DFT results

monoclinic ZrO2, Pt_Zr center, charge +1, spin 1/2, about C1 symmetry, nucleus: Zr with 7 O at 2.04 to 2.34 Å, 2.34 Å from the atom with the most spin | DD-PBE0 on HSE06 geometries (remark: not checked against measurements) | CQ(⁹¹Zr) -41.1 MHz